Computed values

[r²SCAN] YPdB4 (#139): incompressibility = 191 GPa
[r²SCAN] Sc14HfAl (#38): DOS at the Fermi level (SOC included) = 0.98 per eV per atom, cohesive energy per atom with spin-orbit coupling (SOC) = 4.10 eV atom⁻¹